{"compound": "LaBiSb", "space_group": "Cmcm", "method": "r2SCAN+rVV10", "Bader volume averaged over La sites [Å3]": 23.8, "Bader volume averaged over Bi sites [Å3]": 36.1, "Bader volume averaged over Sb sites [Å3]": 32.0}
{"compound": "Pu2IBr3", "space_group": "C2/m", "method": "r2SCAN+rVV10", "Bader volume averaged over Pu sites [Å3]": 23.7, "Bader volume averaged over I sites [Å3]": 43.8, "Bader volume averaged over Br sites [Å3]": 35.6}